C-doped BAs (F-43m, 6.25% of As sites substituted, 2.3×10²¹ cm⁻³), periodic array of neutral dopants, at the undoped r2SCAN lattice, no spin-orbit coupling; r²SCAN (remark: the same calculation in HSE06 missed its lab check); optical effective mass of the undoped host at the same hole concentration in the rigid-band approximation: 0.379 m_e; rigid-band unscreened plasma energy of the pristine host at equal hole density: 2.88 eV
ordered Ga₀.₇₅Al₀.₂₅P in P4̄3m, vanadium substitutional on Al, an ordered alloy, with the pure elements as reservoirs; rev-vdW-DF2 with HSE06 band edges (remark: not checked against measurements); formation energy for E_F in the middle of the band gap: 1.65 eV; q minimizing the formation energy E_f(q) at E_F = E_g/2 above the VBM: 0.00 e
amorphous In-Zn oxide (In:Zn = 1:2), O atom (bonded to 1 In and 3 Zn; 3.21 Å from the defect) at an O vacancy with one H 2.9 Å away (charge -1; as H on metal; the missing O was bonded to 1 In and 3 Zn; the metals nearest to the vacant site are Zn at 1.5 Å, Zn at 1.6 Å, Zn at 1.9 Å, In at 2.7 Å and In at 2.9 Å); r²SCAN (remark: such values missed their lab check; a learned potential made the glass; metals trap two of the electrons, and in HSE06 such forms are almost never as stable as charge +1); nuclear quadrupole coupling constant C_Q of ¹⁷O: 2.54 MHz; asymmetry parameter η of the electric field gradient tensor: 0.61
bulk SiGe (F-43m) in which 1.56% of the silicon sites are occupied by selenium (impurity density 3.7×10²⁰ cm⁻³), ordered alloy, periodic array of neutral dopants, at the undoped r2SCAN lattice, site symmetry -43m, no spin-orbit coupling; LAK on r²SCAN geometries (remark: not checked against measurements; its carriers are neither clearly free nor bound); theoretical HOMO–LUMO gap of the doped supercell over the sampled k-points: 0.089 eV
amorphous InGaZnO₄ generated with a cooling rate of 3 K/ps, Ga atom (neighbours O at 1.84, 1.84 and 1.87 Å; H at 1.62 Å; nearest metal Ga at 3.01 Å; 1.62 Å from the defect) at an O vacancy holding one H (charge 0; as H on metal; the missing O was bonded to 1 In, 1 Ga and 2 Zn; nearest metals Ga at 2.0 Å, In at 2.1 Å, Zn at 2.1 Å, Ga at 2.9 Å and Zn at 3.3 Å); HSE06 on r²SCAN geometries (remark: a learned potential made the glass; this form is never the stable one in HSE06); s-orbital spin population in the atom's PAW sphere: 0.007 electrons; p-electron spin moment of the atom within its PAW sphere: 0.008 electrons; d component of the site-projected spin magnetisation (PAW sphere): 0.001 electrons
chd adsorbed on Rh(111) precovered with 1.3 hfac per nm², 1.57 nm² cell, chd: 1,3-cyclohexadiene, hfac: hexafluoroacetylacetonate; rev-vdW-DF2; smallest bond length between C of the adsorbate and Rh of the surface: 2.13 Å; smallest bond length between H of the adsorbate and Rh of the surface: 2.00 Å; longest intra-adsorbate C-C bond length: 1.52 Å
5-fold site of α-AlF₃(011̄2), ligand transfer F* + Zn(C2H5)2 → C2H5* + ZnF(C2H5), which hands C2H5 to a top Al atom (originally bonded to 5 F), 1.92 nm² cell; RPBE//r²SCAN+rVV10 (remark: r2SCAN+rVV10 missed its lab check on barriers; a lower path may exist; the product has a lower form); overall barrier including desorption (largest rise from any state to a later one): 1.85 eV
clean β-Ga₂O₃(010) surface, F atom (in C5HF6O2; bonded to C; F-C 1.35 Å; one of 3 alike) of reacted hexafluoroacetylacetone (enol) (split into C5HF6O2 (on Ga and O) and H (on O)), coverage 0.73 per nm²; HSE06 ΔSCF on r²SCAN+rVV10 geometries (remark: not checked against measurements; the surface is metastable, as it has a lower form; other products may be lower); core-level F 1s binding-energy shift (relative to F bonded to C in gaseous Hhfac, F-C 1.35 Å): -1.16 eV
AlN(0001) with 0.75 ML F (relative to top-layer Al) and 4.0 HF nm⁻² adsorbed, 1.00 nm² cell; r²SCAN+rVV10 (remark: a rebuilt layer, which a real surface needn't reach; from a provisional projection; the polar slab has an unscreened field); avg. ICOHP (Al–N back bonds, intact), before modification, surface Al binding 1 added F: -5.54 eV; ⟨ICOHP⟩ of intact Al–N backbonds, after modification, surface Al with 1 added F: -5.85 eV
m-hafnium oxide, (N_{O} + N_{O}) complex, on the O site with 3 Hf neighbours at a mean 2.08 Å and the O site with 3 Hf neighbours at a mean 2.08 Å, net spin 1 μB at charge +3 and 2 μB at charge +2, in a metastable form at charge +2; HSE (remark: it has rearranged away from the named sites; such values missed their lab check); relaxation energy in charge state +3, from the equilibrium geometry of charge state +2: 1.49 eV; Huang–Rhys factor in charge state +3, starting from the geometry of charge state +2: 41; effective phonon energy ħΩ in charge state +3, along the +3/+2 configuration coordinate: 32 meV; relaxation energy in charge state +2, from the equilibrium geometry of charge state +3: 1.43 eV; Huang–Rhys factor in charge state +2, starting from the geometry of charge state +3: 34; effective phonon energy ħΩ in charge state +2, along the +3/+2 configuration coordinate: 38 meV
magnesium oxide (MgO) in Fm3̄m, (Al_{Mg} + B_{Mg}) complex, charge +2, atom: O with 1 B at 1.41 Å and 4 Mg at 2.17 to 2.25 Å, 1.4 Å from the defect; r²SCAN ΔSCF (remark: such values missed their lab check); O 1s core-level binding energy shift from the defect-free crystal: 2.65 eV; initial-state O 1s binding-energy shift with respect to the pristine crystal: 2.49 eV; ΔE_B(O 1s) due to final-state effects (vs. the pristine host): 0.16 eV
wurtzite gallium nitride in P6₃mc, (B_{Ga} + S_{N}) complex, in its lowest form at each charge; HSE (remark: not checked against measurements); min eig(P_ij), elastic dipole tensor, q = +1, E_F − E_VBM = 0 (positive for expansion): -3.6 eV; median eigenvalue of P_ij for q = +1 and E_F = E_v (positive = lattice expansion): -2.1 eV; P_max(q = +1, E_F = E_VBM), largest eigenvalue of the elastic dipole tensor (positive = expansion): 5.3 eV
(101)-oriented alpha-cristobalite SiO₂ with a silanol number of 4.9 OH/nm2 (all single silanols), reaction Sn-O-H* + InMe3 → Sn-O-InMe2* + CH4 (next cycle's ligand exchange; following O-H* + SnCl4 → O-SnCl3* + HCl and then O-SnCl3* + H2O → O-SnCl2(OH)* + HCl and then O-SnCl2(OH)* + H2O → O-SnCl(OH)2* + HCl and then O-SnCl(OH)2* + H2O → O-Sn(OH)3* + HCl; the grafted Sn is bonded to one O and one OH of the surface), 1.63 nm² cell; r²SCAN+rVV10 (remark: the starting surface has a lower form); ZPE(adsorbed pre-reaction complex) − ZPE(separated reactants): 0.05 eV
V_As near the HfO₂/GaAs(001) interface (Ga-terminated GaAs), 1.8 Å into the GaAs from interface 1, the upper cation-terminated (001) face of GaAs against HfO2, at a site bonded to 4 Ga, Fermi level at the VBM of GaAs, against grey As; HSE (remark: one site in one model; the defect moves or rebonds away from this site; not converged with the cell's size; not checked against measurements); formation energy for a defect charge of -3: 6.05 eV
amorphous SiOₓ with x = 1.5 (modelled as Si44O66), reaction Si-Si + H2 → Si-H + H-Si of one molecule with one Si-Si bond, at one 2.36 Å bond picked for a low transition state, with the attacked Si bonded to 2 O and 2 Si, and the leaving Si to 2 O and 2 Si at angles of 97°, 115° and 117° to the bond; PBE0-D3(BJ) on r²SCAN+rVV10 geometries (remark: the glass is a bond-switching model); theoretical band gap E_g at Γ of the pristine host (no molecule present): 4.58 eV; theoretical zone-center band gap of the supercell with the intact molecule next to the reaction site: 4.67 eV; theoretical Γ-point band gap of the product supercell: 4.96 eV
reaction TiCpCl3* → TiCl3* + (Cp)* on Al-terminated Al3Ti(110) precovered with 17.1 Al per nm², 1.4 nm² cell; optB88-vdW//rev-vdW-DF2 (remark: the same calculation in rev-vdW-DF2 missed its lab check on clean surfaces' barriers; the barrier may be too high, as the path starts above the reactants' lowest state; DFT didn't follow the whole path; the clean surface's value is doubtful; it binds differently on the clean surface); transition-state destabilisation relative to the clean surface, both energies referenced to the gas (positive = less stable): 0.80 eV
Ru in P63/mmc, Al-F pair (Al on Ru's site and F off-centre on a vacant Ru site), 96-site supercell, 1.86 Å apart, on lattice sites 2.65 Å apart, sharing 2 host neighbours, F beside 2 Ru; RPBE on rescaled r²SCAN geometries (remark: the same calculation in r2SCAN missed its lab check on indium's pairs in Cu and Ag; may include binding to the vacancy beside F; the interaction reaches far, so further shells and periodic images may matter); pair binding energy (positive when binding is favorable): 0.730 eV
niobium (Nb) in Im3̄m, one chlorine atom captured by a single vacancy, Cl next to 5 Nb, including the vacancy's formation, Cl taken from HCl with release of H2; RPBE on rescaled r²SCAN geometries (remark: not checked against measurements); solution energy without ZPE correction: 2.32 eV; ZPE-corrected solution energy (ZPE from r2SCAN): 2.31 eV
SiHCl₃ adsorbate on the Si termination of TiSi₂(111) (C54 structure) with an existing iodine adlayer of 5.9 atoms nm⁻², 1.36 nm² cell; rev-vdW-DF2 (remark: this method missed its lab check on clean surfaces; the layer has a lower arrangement that the search missed); ΔE_ads (negative for stable adsorption): -0.38 eV
[WO₂(C₂H₃O₂)₂(OH)(H₂O)]- (solvent: water), distorted octahedral, singlet, ligand bound by 2 carboxyl O; ligand, in any protonation state: acetate; ωB97M-V/SMD//B3LYP-D4 with no outer waters; IAO-derived charge on the tungsten atom: 2.05 e; mean intrinsic atomic orbital charge per acetate ligand: -0.63 e; mean intrinsic atomic orbital (IAO) charge per oxo group: -0.73 e; q_IAO(OH ligand): -0.46 e; net IAO charge on the coordinated water molecule: 0.13 e; max q_IAO(H): 0.432 e
a-InGaZnO (In:Ga:Zn = 2:1:2), O atom (neighbours Ga at 1.84 Å (which has 4 O), Zn at 1.99 Å (3 O), In at 2.14 Å (5 O); 2.62 Å from the defect) at an O vacancy with one H 2.3 Å away (charge -1; as H on metal; the missing O was bonded to 2 In and 1 Zn; the metals nearest to the vacant site are In at 1.6 Å, In at 1.8 Å, Zn at 2.3 Å, Zn at 2.8 Å and Zn at 3.3 Å); r²SCAN ΔSCF (remark: not checked against measurements; a learned potential made the glass; metals trap two of the electrons, and in HSE06 such forms are almost never as stable as charge +1; without the cell's charged background, about 0.2 eV higher per unit of positive charge); ΔE_B(O 1s) with respect to the pristine-film O average: -0.15 eV
Pd_i in amorphous WN, relaxed from the largest voids, mean over sites; r²SCAN (remark: not checked against measurements; a learned potential made the glass; an estimate, as the glass settled further at some sites; the glass settled further at some sites); E_sol (ref. bulk Pd): 0.96 eV
adsorbate-free Pd(111), Cl atom (in Cl3Si; bonded to Si, and to Pd of the surface) of reacted SiCl4 (split into Cl3Si (on Pd) and Cl (on Pd)), coverage 0.95 per nm²; RPBE ΔSCF on r²SCAN+rVV10 geometries (remark: its lab check passed, but had no case like this; other products may be lower); Cl 2p3/2 core-level binding energy (CLBE, Fermi-level reference, aligned to one measured peak): 198.26 eV
the aqueous cleavage of the Ge-F bond of Ge(OH)3-F by HF2⁻, 3 further explicit waters, etchant at 1 mol/L, associative path; ωB97M-V/SMD//B3LYP-D4 (remark: this method missed its lab check); Gibbs free energy of the reactant complex relative to the separated reactants at 25 °C: 4.4 kJ mol⁻¹; first transition-state free energy with respect to infinitely separated reactants (germanium–fluorine bond formation and hydrogen transfer, 25 °C): 15.1 kJ mol⁻¹; ΔG(INT) vs. separated reactants (adduct, 25 °C): -14.4 kJ mol⁻¹; G_rel of transition state 2 (H transfer and Ge–F bond rupture, 25 °C, zero at the isolated reactants): 10.4 kJ mol⁻¹; ΔG of the product complex vs. separated reactants (25 °C): -15.3 kJ mol⁻¹
amorphous indium-gallium oxide (1:2 In:Ga), O atom (bonded to 2 In and 1 Ga; 3.30 Å from the defect) at interstitial H (charge +1; as a hydroxyl; nearest metals Ga at 2.4 Å, In at 2.6 Å, In at 2.7 Å, In at 3.0 Å and Ga at 3.1 Å); r²SCAN (remark: not checked against measurements; a learned potential made the glass; without the cell's charged background, about 0.2 eV higher per unit of positive charge; with the core hole its sign may differ); initial-state chemical shift of the O 1s binding energy from its mean in the defect-free film: -0.79 eV; change in the atom's initial-state O 1s binding energy on introducing the defect: -0.06 eV
interstitial C near the interface of amorphous Al2O3 on amorphous InGaZnO4, 0.8 Å into the amorphous InGaZnO4 from interface 1, bonded to 1 Ga + 1 O at charge +2, Fermi level at the VBM of amorphous InGaZnO4, against graphite; r²SCAN (remark: one site in one model; not converged with the cell's size; not checked against measurements); formation energy for a defect charge of +2: -1.15 eV
O interstitial near the interfaces of HfO₂ on SiO₂ on Si(110), 1.6 Å into the amorphous HfO2 from interface 3, the second interface of SiO2 with HfO2, bonded to 2 Hf + 1 O at charge 0, bonded to 3 Hf at charge -2, Fermi level at the VBM of Si, against O2 molecules; r²SCAN (remark: one site in one model; the defect moves or rebonds away from this site; not checked against measurements); formation energy for a defect charge of -2: -0.70 eV
acac adlayer on Al/Ru-terminated RuAl(110), 1.77 nm² cell, acac: acetylacetonate; RPBE//rev-vdW-DF2 (remark: not checked against measurements); Ē_f per adsorbate (θ = 0.6 nm⁻², zero of energy: CH₄(g), H₂O(g), H₂(g)): 5.92 eV; Ē_f per adsorbate (θ = 1.1 nm⁻², zero of energy: CH₄(g), H₂O(g), H₂(g)): 5.91 eV; Ē_f per adsorbate (θ = 1.7 nm⁻², zero of energy: CH₄(g), H₂O(g), H₂(g)): 6.10 eV; Ē_f per adsorbate (θ = 2.3 nm⁻², zero of energy: CH₄(g), H₂O(g), H₂(g)): 6.23 eV; Ē_f per adsorbate (θ = 2.8 nm⁻², zero of energy: CH₄(g), H₂O(g), H₂(g)): 6.47 eV; Ē_f per adsorbate (θ = 3.4 nm⁻², zero of energy: CH₄(g), H₂O(g), H₂(g)): 6.80 eV
Y₂O₃ with an amorphous structure, one H2 molecule, at one cell's lowest site, centred 2.44 Å from the nearest atom of the undisturbed glass, closest contact H to O 2.27 Å, at rest; r²SCAN+rVV10 (remark: a learned potential made the glass; for the intact gas, which may also react with the glass); net Bader charge on the molecule: -0.05 e; bond length of the molecule: 0.756 Å; Δr_max of the host atoms: 0.17 Å; deformation energy of the glass: 0.03 eV
reaction Al(CH3CH(CH2)CH3)2Cl* → Al(CH3CH(CH2)CH3)Cl* + CH3CH(CH2)CH3* on Al/Cu-terminated θ-CuAl2(101); optB88-vdW//rev-vdW-DF2 (remark: this method puts whole depositions too far uphill); ΔE_r (each adsorbed species calculated separately): 0.02 eV
zinc-blende AlP in F-43m, interstitial Zn, charge +2, no free-carrier scattering; r²SCAN + T-matrix and Boltzmann transport (remark: this method missed its lab check on dopants that give free carriers; the defect's scattering is probably a little low); threshold defect concentration (10% decrease in lattice thermal conductivity κ_lat, 300 K): 4.5e+18 cm^-3; threshold defect concentration (50% decrease in lattice thermal conductivity κ_lat, 300 K): 6.2e+19 cm^-3
rhodium silicide (RhSi) in Pnma, Ni_{Si} defect; RPBE on r²SCAN geometries (remark: not checked against measurements); solution energy of Ni relative to bulk Ni and bulk Si: 2.58 eV